Formula  Symmetry  Functional  Result  observed
triclinic Na4MoO5  P-1  r2SCAN meta-GGA  density ρ 3.74 g/cm³; E_hull (compound itself excluded from the hull) -88 meV per atom; cohesive energy E_c 4.48 eV per atom  -
tetragonal Th2Au  I4/mcm  GGA-PBE  density ρ 13.03 g/cm³; E_hull (compound itself excluded from the hull) -10 meV per atom; cohesive energy E_c 5.64 eV per atom; N(E_F) 1.33 per eV per atom  -
cubic Ba2Ir  Fm-3m  GGA-PBE  density ρ 7.36 g/cm³; cohesive energy E_c 3.83 eV per atom; N(E_F) 0.84 per eV per atom  -
tetragonal Mo8ZnSb  P4mm  r2SCAN meta-GGA  density ρ 9.90 g/cm³; cohesive energy E_c 4.83 eV per atom; N(E_F) 0.367 per eV per atom  -
Ba2ZnGe2S7  P-421m  r2SCAN meta-GGA  density ρ 3.60 g/cm³; E_hull (compound itself excluded from the hull) 14 meV per atom; cohesive energy E_c 4.10 eV per atom  -
cubic PbZrO3  Pm-3m  r2SCAN+rVV10  density ρ 8.06 g/cm³; E_hull (compound itself excluded from the hull) 84 meV per atom; cohesive energy E_c 6.23 eV per atom  density 7.9826 g/cm³ (cubic perovskite, 520 K, X-ray density from lattice constant)
tetragonal LaMnSi  P4/nmm  r2SCAN meta-GGA  density ρ 5.54 g/cm³; E_hull (compound itself excluded from the hull) -43 meV per atom; cohesive energy E_c 4.55 eV per atom  -
trigonal LaTh3N5  P3m1  r2SCAN meta-GGA  density ρ 9.10 g/cm³; E_hull (compound itself excluded from the hull) 72 meV per atom; cohesive energy E_c 6.76 eV per atom  -
monoclinic Mg3AlP3  P2_1/c  r2SCAN meta-GGA  density ρ 2.12 g/cm³; E_hull (compound itself excluded from the hull) 38 meV per atom; cohesive energy E_c 3.46 eV per atom  -
tetragonal BaIrP  P4/nmm  r2SCAN meta-GGA  density ρ 7.42 g/cm³; cohesive energy E_c 5.11 eV per atom; N(E_F) 0.302 per eV per atom  -
cubic RbZnScF6  F-43m  r2SCAN meta-GGA  density ρ 3.81 g/cm³; E_hull (compound itself excluded from the hull) 33 meV per atom; cohesive energy E_c 4.70 eV per atom  -
monoclinic Lu3SbSe6  C2/c  r2SCAN+rVV10  density ρ 6.81 g/cm³; E_hull (compound itself excluded from the hull) 20 meV per atom; cohesive energy E_c 4.90 eV per atom  -
tetragonal ErTaOs2  P4/mmm  r2SCAN meta-GGA  density ρ 17.35 g/cm³; E_hull (compound itself excluded from the hull) -9 meV per atom; N(E_F) 0.15 per eV per atom  -
ThSn(PO4)2  P-1  r2SCAN meta-GGA  density ρ 5.79 g/cm³; E_hull (compound itself excluded from the hull) 5 meV per atom; cohesive energy E_c 5.97 eV per atom  -
orthorhombic LiCaSb  Pnma  r2SCAN meta-GGA  density ρ 3.80 g/cm³; E_hull (compound itself excluded from the hull) -85 meV per atom; cohesive energy E_c 3.18 eV per atom  -
tetragonal CaPdPtSi2  I4mm  r2SCAN meta-GGA  density ρ 7.34 g/cm³; E_hull (compound itself excluded from the hull) 136 meV per atom; cohesive energy E_c 5.02 eV per atom; N(E_F) 0.37 per eV per atom  -